Simulation summary

r²SCAN gives the (010) facet of monoclinic In4O3Te3 [Cm, no. 8] (slab thickness = 8.3 Å) (remark: doubtful: it includes the strain energy of another functional's geometry) a γ_surf of 0.34 J/m^2. GGA-PBEsol gives the (010) facet of orthorhombic CaF2 [Pmc21, no. 26] (slab thickness = 4.2 Å) a γ_surf of 0.67 J/m^2. When CaF2 (phase not stated) is measured, the surface energy is 0.45 J/m² (78 K). GGA-PBEsol gives the (110) facet of tetragonal Ti2CN [P4/mmm, no. 123] (slab thickness = 8.5 Å) a γ_surf of 1.63 J/m^2. GGA-PBE predicts that the (11-20) surface of hcp Ru [P63/mmc] (5.4 Å film) has a γ_surf of 3.33 J/m^2. PET-MAD-S 1.6 (machine-learned potential) gives the (110) facet of cubic SrF2 (slab thickness = 16.3 Å) a γ_surf of 0.67 J/m^2. As measured, SrF2 (fluorite, Fm-3m) has a surface energy of 0.356 J/m² (controlled cleavage). GGA-PBEsol predicts that the (11-20) surface of BaHfO2 [R3m] (7.4 Å film) (remark: doubtful: it includes the strain energy of another functional's geometry) has a γ_surf of 0.19 J/m^2. r²SCAN gives the (100) facet of monoclinic Mn2AlSb [P21, no. 4] (slab thickness = 14.8 Å) (remark: doubtful: it includes the strain energy of another functional's geometry) a γ_surf of 0.49 J/m^2. MACE-MPA-0+D3(BJ) (machine-learned potential) gives the (010) facet of orthorhombic InS (slab thickness = 21.4 Å) a γ_surf of 0.85 J/m^2. PET-OMat-S (machine-learned potential) gives the (10-10) facet of Ta2GaC MAX phase [P63/mmc, no. 194] (slab thickness = 13.4 Å) a γ_surf of 2.72 J/m^2. GGA-PBE predicts that the (100) facet of B19 MoIr (slab thickness = 11.1 Å) has a γ_surf of 2.52 J/m^2. GGA-PBE predicts that the (110) facet of Heusler LiAg2In [Fm-3m, no. 225] (slab thickness = 9.4 Å) has a γ_surf of 0.66 J/m^2. r2SCAN+D3(BJ)-ATM predicts that the (100) surface of TiAl2 [Cmmm] (5.9 Å film) has a γ_surf of 2.08 J/m^2. DFT-LDA predicts that the (110) facet of tetragonal NiCuAl2 [P4/mmm, no. 123] (slab thickness = 6.2 Å) has a γ_surf of 1.61 J/m^2. revPBE gives the (10-11) facet of trigonal Te [P3221, no. 154] (slab thickness = 11.6 Å) (remark: doubtful: it includes the strain energy of another functional's geometry) a γ_surf of 0.12 J/m^2. PBE+D3(BJ) predicts that the (100) surface of K2HgO2 [I4/mmm] (5.8 Å film) (remark: doubtful: it includes the strain energy of another functional's geometry) has a γ_surf of 0.67 J/m^2. PET-OMat-S (machine-learned potential) gives the (110) surface of ZrTiGe2Si2 [F222] (6.6 Å film) a γ_surf of 1.44 J/m^2. DFT-LDA predicts that the (100) facet of tetragonal GaBP2 [P-4m2, no. 115] (slab thickness = 15.8 Å) (remark: doubtful: it includes the strain energy of another functional's geometry) has a γ_surf of 1.17 J/m^2. r²SCAN predicts that the (0001) surface of A-type Y2O3 [P-3m1] (11.8 Å film) (remark: doubtful: it includes the strain energy of another functional's geometry) has a γ_surf of 0.95 J/m^2. Experimentally, Y2O3 (cubic, Ia-3) has a mean surface energy of 1.66 J/m² (surface enthalpy). PBEsol+D3(BJ) gives the (11-20) facet of hexagonal GaP (slab thickness = 5.7 Å) a γ_surf of 1.10 J/m^2. Experiment gives GaP (F-43m) a surface energy of 2 J/m² (single crystal, (111) face, indentation bend fracture). GGA-PBEsol predicts that the (111) facet of vacancy-ordered double perovskite Cs2TeCl6 (slab thickness = 6.2 Å) (remark: doubtful: it includes the strain energy of another functional's geometry) has a γ_surf of 0.06 J/m^2. GGA-PBE gives the (111) facet of antifluorite Mg2Ge [Fm-3m, no. 225] (slab thickness = 7.3 Å) (remark: doubtful: it includes the strain energy of another functional's geometry) a γ_surf of 0.57 J/m^2. GGA-PBE gives the (001) facet of monoclinic CuAl5 [P2/m, no. 10] (slab thickness = 13.3 Å) (remark: doubtful: it includes the strain energy of another functional's geometry) a γ_surf of 0.75 J/m^2. GGA-PBE predicts that the (001) facet of monoclinic IrCoSi2 [P21, no. 4] (slab thickness = 13.7 Å) (remark: doubtful: it includes the strain energy of another functional's geometry) has a γ_surf of 1.46 J/m^2. PET-MAD-S 1.6 (machine-learned potential) gives the (111) facet of B32 LiZn (slab thickness = 10.7 Å) a γ_surf of 0.67 J/m^2. rigid-ion Morse (force field) predicts that the (100) surface of ZrTiO4 [I-4m2] (7.8 Å film) has a γ_surf of 1.76 J/m^2. PET-OMat-S (machine-learned potential) gives the (100) facet of orthorhombic TaMo [Cmmm, no. 65] (slab thickness = 6.5 Å) a γ_surf of 3.06 J/m^2. GGA-PBEsol gives the (100) facet of tetragonal Pb3SSeTe [I4mm, no. 107] (slab thickness = 8.7 Å) a γ_surf of 0.24 J/m^2. MEAM (force field) predicts that the (001) facet of monoclinic CoCu3 [C2/c, no. 15] (slab thickness = 7.0 Å) has a γ_surf of 1.48 J/m^2. EAM (force field) gives the (101) facet of theta-Al2Cu (slab thickness = 9.4 Å) a γ_surf of 1.19 J/m^2. MACE-MPA-0 (machine-learned potential) predicts that the (11-20) facet of rhombohedral RuCuAl4 [R-3m, no. 166] (slab thickness = 4.1 Å) has a γ_surf of 1.16 J/m^2. CHGNet 0.3.0 (machine-learned potential) predicts that the (001) surface of β-tin Si [I41/amd] (8.6 Å film) has a γ_surf of 0.39 J/m^2. As measured, Si (Fd-3m) has a surface energy of 1.24 J/m². PBEsol+D3 gives the (11-20) surface of Mg3ZnS4 [R-3m] (7.3 Å film) (remark: doubtful: it includes the strain energy of another functional's geometry) a γ_surf of 1.22 J/m^2.